Simulation summary

trigonal Co$_{4}$Ni$_{7}$Cu [P$\bar{3}$m1, #164] | r²SCAN | energy of formation: 0.01 eV per atom
Sc3SnSb2 [Cmcm], spin-orbit: if heavy | the Boltzmann equation for a metal (r²SCAN, scaled by Ziman's formula, with PBEsol's spin-orbit correction) | phonon-limited resistivity at 77 K by Ziman's formula in r2SCAN, with any correction for spin-orbit coupling: 10.26 μΩ cm